Calculated properties

| Compound | System | Method | Remark | Result |
|---|---|---|---|---|
| gaseous SePhCl | name: chloro(phenyl)selenium | G0W0@ωB97X-D3(BJ)//ωB97X-D3(BJ) | not checked against measurements | binding energy of occupied level 15 (counted from the highest, with levels of like energy grouped) 20.1 eV; binding energy of occupied level 16 (counted from the highest, with levels of like energy grouped) 21.5 eV; binding energy of occupied level 17 (counted from the highest, with levels of like energy grouped) 24.0 eV; binding energy of occupied level 18 (counted from the highest, with levels of like energy grouped) 24.0 eV; binding energy of occupied level 19 (counted from the highest, with levels of like energy grouped) 25.7 eV; binding energy of occupied level 20 (counted from the highest, with levels of like energy grouped) 26.9 eV |
| gaseous SiEt(OMe)3 | name: ethyltrimethoxysilane | G0W0@ωB97X-D3(BJ)//ωB97X-D3(BJ) | not checked against measurements | binding energy of occupied level 15 (counted from the highest, with levels of like energy grouped) 20.4 eV; binding energy of occupied level 16 (counted from the highest, with levels of like energy grouped) 22.4 eV; binding energy of occupied level 17 (counted from the highest, with levels of like energy grouped) 22.8 eV; binding energy of occupied level 18 (counted from the highest, with levels of like energy grouped) 24.1 eV; binding energy of occupied level 19 (counted from the highest, with levels of like energy grouped) 30.9 eV; binding energy of occupied level 20 (counted from the highest, with levels of like energy grouped) 31.7 eV |
| gaseous SiH3(Me-amd) | name: (N,N'-dimethylacetamidinato)silane | G0W0@ωB97X-D3(BJ)//ωB97X-D3(BJ) | not checked against measurements | binding energy of occupied level 15 (counted from the highest, with levels of like energy grouped) 21.5 eV; binding energy of occupied level 16 (counted from the highest, with levels of like energy grouped) 23.1 eV; binding energy of occupied level 17 (counted from the highest, with levels of like energy grouped) 23.9 eV; binding energy of occupied level 18 (counted from the highest, with levels of like energy grouped) 26.9 eV; binding energy of occupied level 19 (counted from the highest, with levels of like energy grouped) 29.3 eV |